Simulation summary

TaSnSSe<sub>3</sub> (Pm) was studied in HSE06+D3(BJ), where its N(E) within ~0.2 eV of E<sub>F</sub> equals 0.329 states/eV per atom.
Within HSE, a neutral Co vacancy in Sr2CoZnO2Se2 (Cm) (32-atom cell) (remark: doubtful) is found to have a calculated largest E<sub>g</sub> near the Fermi energy of 1.969 eV and a total magnetization of the cell of 3 μB.
Within r²SCAN, a neutral missing strontium atom (v<sub>Sr</sub>) (site 1 of 2) in Sr<sub>3</sub>FeCu<sub>2</sub>O<sub>9</sub> (P-3) (45-atom host supercell, chemical potentials taken from the elemental phases) is found to have an energy of formation of 10.03 eV.
BaTaSe<sub>3</sub> (P6<sub>3</sub>/mmc) was studied in MACE-MPA-0 (machine-learned potential), where its formation enthalpy equals -1.29 eV/atom.